Calculated properties

Formula	System	Theory	Remark	Result
bare Co(0001) substrate	ordered monolayer of the alkyne C8H6 (R-C≡CH → RCC* + ½ H2, R = phenyl), 3.81 molecules per square nanometre, with 2 in the computational cell	rev-vdW-DF2	this kind of calculation missed its lab check; such changes were mostly too negative	Φ_coated − Φ_uncoated -1.15 eV
GaF3(01-12) (5-fold-coordinated site)	reaction Ga* + F* + CH3SH(g) → Ga(SCH3)* + HF(g) at a top Ga atom (originally bonded to 5 F), 2.01 nm^2 surface supercell	ωB97M-V//r2SCAN+rVV10	not checked against measurements	energy of reaction for ligand uptake -0.25 eV